Calculated properties

underdense amorphous InGaZnO4 of density 4.75 g/cm³, O atom (bonded to 3 In and 1 Zn; 3.28 Å from the defect) at interstitial H (charge +1; as a hydroxyl; nearest metals In at 2.5 Å, In at 2.6 Å, In at 2.7 Å, Zn at 2.9 Å and Ga at 3.2 Å); r²SCAN (remark: such values missed their lab check; a learned potential made the glass); C_Q (e²qQ/h) of ¹⁷O: 3.17 MHz; electric field gradient asymmetry parameter: 0.36